Compound & Symmetry & Case & Theory & Computed band gap [eV] & measured \\
\hline
Ir1 W1 & - & slab model of the (110) surface, about 8 Å thick ({100} on the underlying cubic axes), with Co for the outermost Ir & hybrid DFT (HSE06) & 0.0 & - \\
Au1 Ca1 Ga2 Pd1 & - & slab model of the (100) surface, about 8 Å thick (on the ordered crystal's own axes), with Cu for the outermost Au & hybrid DFT (HSE06) & 0.0 & - \\
Ni4 Pt3 & R3m, #160 & (11-20) surface plane, 6.6 Å film & WC & 0.0 & - \\
Hf2 N6 Sc3 Zr1 & C2/m, #12 & - & HSEsol & 0.0 & - \\
Ga1 Mg1 Pd1 & Pnma, #62 & (100) surface plane, 8.7 Å film & hybrid DFT (HSE06) & 0.0 & - \\
Hf1 N5 Ti2 V2 & I4/mmm, #139 & (110) surface plane, 8.5 Å film & hybrid DFT (HSE06) & 0.0 & - \\
Al2 Sr1 & P6/mmm, #191 & (11-20) surface plane, 9.3 Å film & DFT (r2SCAN) & 0.0 & - \\
Br1 I1 Sc1 & P2_1/m, #11 & - & HSE06+D3(BJ) & 0.0 & - \\
Pd2SeS3 & P21 & (100) surface, 11.5 Å film & hybrid DFT (HSE06) & 1.4 & - \\
Bi1 O2 Sm2 & I4/mmm, #139 & (101) surface plane, 3.8 Å film & DFT (PBEsol) & 0.0 & - \\
C1 N3 Nb2 V2 & P3m1, #156 & (11-20) surface plane, 5.8 Å film & hybrid DFT (HSE06) & 0.0 & - \\
CaYS2 & P4/mmm & - & r²SCAN+rVV10 & 0.0 & - \\
YSbS3 & P21/m & (010) surface, 8.1 Å film & DFT (r2SCAN) & 1.8 & - \\
Ca1 N6 & Fddd, #70 & - & B1WC & 4.7 & - \\
Al1 Ga3 Hf3 Tl5 & F222, #22 & - & DFT (PBEsol) & 0.0 & - \\
Co2 Sc1 & P6_3/mmc, #194 & - & hybrid DFT (HSE06) & 0.0 & Co2 Sc1 (MgCu2 type, Fd-3m): band gap 0 eV (a metal, no gap) \\
Al1 Mn1 Si1 & P4/nmm, #129 & (001) surface plane, 11.4 Å film & DFT (r2SCAN) & 0.0 & - \\
Mg1 Ti1 Zn1 & P4/nmm, #129 & (001) surface plane, 10.3 Å film & PBEsol+DMFT & 0.0 & - \\
Ca1 Ga1 In1 Pd2 & - & slab model of the (100) surface, about 9 Å thick (on the ordered crystal's own axes) & rev-vdW-DF2 & 0.0 & - \\
Al2 Ga2 In1 Sb5 & Cm, #8 & (010) surface plane, 8.8 Å film & hybrid DFT (HSE06) & 1.3 & - \\
Al1 Mg1 Ni1 Ru1 & F-43m, #216 & (110) surface plane, 16.8 Å film & optB86b-vdW & 0.0 & - \\
TiTaIr2 & P4/mmm & (110) surface, 4.1 Å film & hybrid DFT (HSE06) & 0.0 & - \\
Ni1 Pt2 Ru3 & Cm, #8 & (010) surface plane, 5.4 Å film & hybrid DFT (HSE06) & 0.0 & - \\
Se1 Te3 W2 & P2_1/m, #11 & - & HSE12s & 1.1 & - \\